Compound	Space group	System	Theory	Remark	Lowest optical-branch frequency at the BZ center (negative for an imaginary mode) [1/cm]
ordered FeAl1.5Ga0.5	No. 5	+1% biaxial strain parallel to (001), zero out-of-plane strain	r2SCAN meta-GGA	-	110.2
In2Cu2Co	No. 156	under an applied pressure of 8 GPa	r2SCAN meta-GGA	doubtful	80.67
SrPdP	I41md	-	r2SCAN meta-GGA	-	101.4
Pd8CuCo	No. 65	under an applied pressure of 3 GPa	EAM (force field)	-	87.33